DFT results

formula & method & remark & Si-I separation at the saddle point for the dissociating bond [Å] & modulus of the imaginary harmonic frequency of the transition structure on a rigid slab [cm^-1] & net charge on the adsorbate at the saddle point (Bader partitioning) [e] & ZPE(TS) − ZPE(reactant state) [eV] \\
\hline
dissociation of adsorbed SiFI$_2$ into adsorbed SiFI and I on Ni/Si-terminated NiSi(010) (b < a < c setting) & rev-vdW-DF2 & - & 2.77 & 20 & -0.10 & 0.00 \\
bond scission in SiCl$_2$I* yielding SiCl$_2$* + I* on Si-terminated HfSi(210) (axes chosen so that b < c < a) & rev-vdW-DF2 & - & 3.30 & 62 & -0.89 & -0.01 \\
SiI$_3$* → SiI$_2$* + I* on the Si-terminated (10$\bar{1}$1) surface of hexagonal MoSi$_2$ & rev-vdW-DF2 & the surface itself rearranges; further bonds break past the saddle & 2.94 & 63 & -0.43 & -0.01 \\